r2SCAN with half a core hole predicts that an O atom (neighbours Ga at 1.88 Å (which has 4 O), Zn at 1.97 Å (4 O), Zn at 2.01 Å (3 O), Zn at 2.03 Å (4 O); 3.19 Å from the defect) at an O vacancy (charge +2; the missing O was bonded to 2 Ga and 1 Zn; nearest metals Zn at 2.3 Å, Ga at 2.9 Å, Ga at 2.9 Å, Zn at 3.0 Å and Zn at 3.2 Å) in amorphous Ga-Zn-O with Ga:Zn = 1:5 (remark: such values missed their lab check; a learned potential made the glass; includes a lasting rearrangement of the glass) has a chemical shift of the O K absorption edge onset vs. the same atom with the defect absent of 0.36 eV and a centre-of-gravity shift of the O K-edge absorption spectrum with respect to the same atom in the defect-free cell of 0.32 eV.
r2SCAN+rVV10//rev-vdW-DF2 predicts that the reaction CH2CHCC* + O* → CHCHCC* + OH* on Rh(100) (remark: not checked against measurements) has a ΔE of reaction with adsorbates at infinite separation of -0.11 eV.
HSE06 on r2SCAN geometries gives an O atom (bonded to 1 In, 1 Ga and 1 Zn; 2.94 Å from the defect) at an O vacancy (charge 0; the missing O was bonded to 2 In and 1 Ga; nearest metals In at 1.3 Å, In at 1.8 Å, Ga at 2.9 Å, Zn at 3.3 Å and Zn at 3.5 Å) in amorphous In-Ga-Zn oxide (In:Ga:Zn = 1:3:2) (remark: such values missed their lab check; a learned potential made the glass) a ¹⁷O quadrupolar coupling constant C_Q of 4.85 MHz.
ωB97M-V//ωB97X-D3(BJ) gives the gas-phase dissociation W(CO)4(thf)⁻ → W(CO)3(thf)⁻ + CO (thf: tetrahydrofuran) (remark: not checked against measurements) a 0 K dissociation energy of 2.01 eV.
HSE06 ΔSCF on r2SCAN+rVV10 geometries gives an O atom (in C4H10AlO; bonded to C and Al, and to Hf of the surface) of reacted AlMe2(OiPr) (split into C4H10AlO (on Hf and O) and CH3 (on Hf)) on clean (001) face of HfO2 in the monoclinic phase (at a coverage of 0.95/nm²) (remark: not checked against measurements; the surface is metastable, as it has a lower form; other products may be lower) an O 1s core-electron binding energy shift (ΔCEBE) from O bonded to both C and Al in an isolated (CH3)2AlOCH(CH3)2 molecule of 0.67 eV.
LAK ΔSCF on r2SCAN geometries predicts that a Ga atom (with a share of the trapped electrons; neighbours O at 1.88, 1.91 and 1.96 Å; nearest metal In at 2.65 Å; 3.05 Å from the defect) at interstitial H (charge -1; as a hydroxyl; nearest metals Ga at 2.4 Å, Zn at 2.6 Å, In at 2.8 Å, Ga at 3.0 Å and Ga at 3.1 Å) in amorphous InGaZnO_x (In/Ga/Zn molar ratio 2/3/1) (remark: not checked against measurements; a learned potential made the glass; metals trap two of the electrons, and in HSE06 such forms are almost never as stable as charge +1; includes a lasting rearrangement of the glass; without the cell's charged background, about 0.2 eV higher per unit of positive charge) has a Ga 2p core-level shift (CLS) from the mean Ga binding energy in the pristine film of -0.35 eV.
PBEsol (partly with r2SCAN force constants) + T-matrix and Boltzmann transport predicts that H(As) in zinc-blende AsIn (F-43m) (neutral, off-site H, vacancy–interstitial-like, defect concentration 1×10²⁰ cm⁻³) (remark: the same calculation in r2SCAN missed its lab check; from a small supercell, whose images affect the defect strongly; the host's gap nearly or wholly closes in this functional; rough, as a distortion around the defect is nearly unstable) has an average phonon-defect scattering rate at 0.5 THz due to the mass difference only of 0.030 ns⁻¹, an average phonon-defect scattering rate at 1 THz due to the mass difference only of 0.65 ns⁻¹, an average phonon-defect scattering rate at 1.5 THz due to the mass difference only of 8.9 ns⁻¹ and an average phonon-defect scattering rate at 2 THz due to the mass difference only of 13 ns⁻¹.
LAK on r2SCAN geometries predicts that an O atom (bonded to 1 In and 2 Ga; to 2 In and 2 Ga without the defect; 3.00 Å from the defect) at interstitial H (charge -1; as H on metal; nearest metals Zn at 1.6 Å, Ga at 1.8 Å, In at 3.1 Å, In at 3.3 Å and In at 3.3 Å) in amorphous In-Ga-Zn oxide (In:Ga:Zn = 3:1:1) (remark: such values missed their lab check; a learned potential made the glass; usually not the lowest form at this charge) has a ¹⁷O quadrupolar coupling constant C_Q of 5.29 MHz.
optB88-vdW//rev-vdW-DF2 gives the reaction RhCl(CO)2* → RhCl(CO)* + CO* on Si-terminated MnP-type RhSi(011) (axes b < a < c) precovered with 7.6 CH3 per nm² (lateral cell area: 1.58 nm²) (remark: the same calculation in rev-vdW-DF2 missed its lab check on clean surfaces' barriers; the layer rearranges into a higher form than its reference, and a lower one may exist; the search may have missed a lower arrangement of the layer; the barrier may be far too high, as the top wasn't joined to the reactant; no saddle, as the path falls straight to the products) a peak energy of the proposed reaction pathway with respect to the gaseous reactant of -1.44 eV.
r2SCAN on r2SCAN+rVV10 geometries gives an N atom (in a molecule with no bond to the surface; bonded to 2 C and Si; accepting an H bond from O) of intact adsorbed trimethyl(pyrrolidino)silane on hydroxylated α-Al2O3(0001) slab carrying 15.3 bridging OH groups per square nanometer of surface (at a coverage of 0.73/nm²) a net Bader charge of the nitrogen atom in the ground state of -1.48 e, a final-state Bader charge of N, including the core-hole charge of -1.30 e and an adsorbate's uptake of Bader electrons in response to core ionisation (overstates the charge transfer) of 0.08.
r2SCAN predicts that (0001) cleavage with Pt replacing Ru atoms at the fracture plane in Ru (P63/mmc) (3.95 Pt atoms/nm² (1 per 4 primitive surface cells), charge-neutral supercell, cleaved between atomic layers 2.13 Å apart) (remark: not checked against measurements) has an energy per unit cross-sectional area to cleave into two relaxed surfaces of 5.22 J m-2.
r2SCAN on r2SCAN+rVV10 geometries predicts that one Kr atom in a-TiSi2O6 (remark: not checked against measurements; a learned potential made the glass) has a median activation energy of permeability for 5 model cells (peak of the lowest-barrier path across the glass, gas-phase reference) of 2.29 eV.
r2SCAN predicts that the Ga(Hf)–C(O) pair in HfO4Zr (Pc) (polar orthorhombic phase, Hf and Zr in alternate (001) planes, charge +1, at a 4-fold site of O, C1 symmetry, local vibrational mode: the 2nd highest of 2, an asymmetric O-C-Zr stretch) (remark: may lie within the host's longitudinal optical band) has a fraction of the mode's kinetic energy localized on the defect's C atom of 0.48, a fraction of the mode's kinetic energy on one O atom 1.45 Å from the defect C atom of 0.20 and a fraction of the mode's kinetic energy on one O atom 1.50 Å from the defect C atom of 0.04.
DD-RSH-CAM gives Ba(Al) in Al3As4In (P-43m) (ordered alloy) (remark: this method missed its lab check) a trap level Et − Ev (0/+) of 0.31 eV, a trap depth Ec − Et (0/+) of 1.95 eV, a trap level Et − Ev (-/0) of 0.91 eV and a trap depth Ec − Et (-/0) of 1.35 eV.
LDA gives wurtzite ZnS containing 33.3 at.% cadmium relative to total cations (zero pressure, one Zn32Cd16S48 SQS, single-domain state) (remark: not checked against measurements) a piezo coefficient d33 of 3.8 pm/V, a piezo coefficient d31 of -2.2 pm/V, a piezo coefficient d15 of -6.0 pm/V and an effective thin-film piezoelectric constant d33,f, clamped in plane, along c of 2.14 pm/V.
HSE06 ΔSCF on r2SCAN geometries predicts that Ir(Ga) in zinc-blende GaP (charge +2, atom: Ga with 4 P at 2.35 to 2.43 Å, 3.9 Å from the defect) (remark: such values missed their lab check, which had only other elements; one k-point can split like atoms by about 0.3 eV) has a Ga 2p XPS chemical shift relative to the defect-free host of 0.52 eV.